First-principles data

When the gas-phase dissociation Mo(NtBu)Me⁻ → Mo(NtBu)⁻ + CH3 is calculated with ωB97M-V//ωB97X-D3(BJ) (remark: not checked against measurements), the dissociation energy at 0 K is 3.00 eV.

We ran a collision-limit estimate on r2SCAN-D4//PBE0-D3(BJ) with Lindemann falloff on the gas-phase reaction PH3 → PH2 + H (remark: not checked against measurements) and found that its log10 of an upper bound on the rate constant in s⁻¹ (300 °C, in 100 Pa of N2) is -19.0.

When a (10-10) slab of Pd2Si [P-62m] (outer planes as cut: Pd/Pd/Si/Pd at depths of 0.0/1.2/1.5/1.9 Å) is calculated with RPBE//rev-vdW-DF2 (remark: not checked against measurements), the surface energy (at mid-range chemical potentials) is 1.35 J/m².

When wurtzite AlN with Sc on 50% of the cation sites ((0001) film at +2% biaxial strain, one quasi-random Al24Sc24N48 cell, single domain) is calculated with r2SCAN+rVV10 (remark: not checked against measurements), the elastic constant C11 is 278 GPa, the elastic constant C12 is 167 GPa, the elastic constant C13 is 140 GPa, the elastic constant C33 is 98 GPa and the elastic constant C44 is 139 GPa.

When missing O atom with 2 H atoms added, near the boundary of amorphous Al2O3 on amorphous InGaZnO4 (1.2 Å into the a-Al2O3 from interface 1) is calculated with r²SCAN (remark: one site in one model; one charge is only metastable; the passivant doesn't stay bonded at the defect; includes a wider rearrangement of the stack; an unsure charge correction; its depth differs with its charge; the same calculation in HSE06 missed its lab check), the transition level above valence band of amorphous InGaZnO4 (+4/+3) is 2.40 eV and the transition level above valence band of amorphous InGaZnO4 (+4/+2) is 1.72 eV.

We ran r2SCAN+rVV10 on the reaction [C5HF6O2]* + Mo(CO)6 → [C5HF6O2]Mo(CO)5* + CO at a full inhibitor layer of hexafluoroacetylacetone (enol) (bound by Hhfac + NH2* → C5HO2F6* + NH3; 1.7 per nm²), less one molecule per cell, on a-Si3N4 with an areal density of 4.3 per nm² for NH2 and 4.3 per nm² for NH (1.16 nm² periodic slab model) (remark: not checked against measurements; its edge-sharing tetrahedra may be unusually reactive; one patch of a glass that a learned potential made; the slab has a lower form) and found that its transition-state energy (relative to the separated reactants) is 0.78 eV, its activation barrier (from the adsorbed state) is 1.50 eV, its reaction energy (from the separated reactants to the adsorbed products) is 0.32 eV and its reaction energy (from the separated reactants to the separated products) is 0.52 eV.

When gaseous MgCl(NEt2) (name: chloro(diethylamido)magnesium) is calculated with r2SCAN-D4//ωB97X-D3(BJ) (remark: not checked against measurements), the vertical ionization energy is 7.46 eV, the adiabatic ionization energy is 7.21 eV, the adiabatic electron affinity is 0.67 eV and the anion vertical detachment energy is 1.62 eV.

We ran PBEsol on Al self-diffusion along the Σ19 (331)[1-10] symmetric tilt grain boundary in fcc Al (remark: the same calculation in r2SCAN missed its lab check) and found that its activation energy including any defect formation (along [1-10]) is 0.66 eV.